First-principles data

a-HfO<sub>2</sub> slab with 6.7 surface OH per nm², reaction C3H3N2* + H* → imidazole at a full inhibitor layer of imidazole (bound by imidazole + OH* → C3H3N2* + H2O; 3.3 per nm²), slab cell with a surface area of 1.19 nm²; r2SCAN+rVV10 (remark: this method missed its lab check on layers' densities and losses; one patch of a glass that a learned potential made); energy barrier: 0.13 eV
clean TiN(100), reaction Ru(acac)2(CO)2 → C12H13O6Ru* + H* (by C-H scission, with the H going to the surface's N; Ru(acac)2(CO)2 = bis(acetylacetonato)dicarbonylruthenium) at a full inhibitor layer of aniline (bound by aniline → C6H6N* + ½ H2; 4.5 per nm²), less one molecule per cell,, 10 Pa gas pressure, 1.78 nm² cell; transition-state theory on rev-vdW-DF2//r2SCAN+rVV10 (remark: not checked against measurements; an unconfirmed saddle; the product can fall back, so it assumes a further step that takes 1 s; with estimated vibrations); log10 of the site-normalized net reaction rate in s⁻¹ at 150 °C, with competing channels neglected: -33.5; log10 of the site-normalized net reaction rate in s⁻¹ at 250 °C, with competing channels neglected: -30.7; log10 of the site-normalized net reaction rate in s⁻¹ at 350 °C, with competing channels neglected: -28.7